First-principles data

Formula	Space group	Case	Theory	Result
cubic MgPt	P213, No. 198	(210) surface	DFT-r2SCAN	WF 4.11 eV
Sr3SiO5	I4/mcm	-	diffusion Monte Carlo on cohesion (with LDA's fixed nodes)	diffusion Monte Carlo cohesive energy 5.89 eV per atom
monoclinic Fe6Ga	C2/m, No. 12	double counting: fixed, bands: pbesol, kelvin: 600	PBEsol+DMFT at 600 K with a fixed double counting, paramagnetic	DMFT bandgap Eg in the PM phase 0.0 eV; max. long-lived local moment mz (DMFT, PM phase) 1.94 μB; largest unscreened (instantaneous) local moment along one axis within DMFT 2.42 μB
SnIrTe	P21/c	(001) surface	DFT-r2SCAN	specific surface energy 0.95 J/m²
CaB2C6	Fmm2	-	DFT-r2SCAN	theoretical Eg 0.89 eV
monoclinic HfZrC	C2/m, No. 12	-	DFT-PBEsol	V/N 16.3 Å³/atom
rhombohedral Li2CaAl2Si2	R-3m, No. 166	-	the RPA on formation and cohesion (on r²SCAN's orbitals)	RPA cohesive energy 3.16 eV per atom; RPA formation energy -0.33 eV per atom
orthorhombic Sc3Au4Zn2	Amm2, No. 38	-	DFT-r2SCAN	bulk elastic modulus 110 GPa